First-principles data

Task: estimate the ωB97X-D3(BJ) result for an intermediate of the gas-phase ligand exchange Ni(acac)2 + SiCl4 → Ni(acac)Cl + SiCl3OC(CH3)(CHC(CH3)(O)) (triplet, with both the old and the new bonds; acac: acetylacetonate).
Answer: scissile Ni–O bond distance 2.20 Å, bond order (Mayer) of the Ni–O bond broken on going from reactants to products 0.14, scissile Si–Cl bond distance 2.34 Å, bond order (Mayer) of the Si–Cl bond broken on going from reactants to products 0.69, d(Ni–Cl) for the bond formed by the reaction 2.32 Å and Mayer bond order (MBO) of the Ni–Cl bond created during the reaction 0.53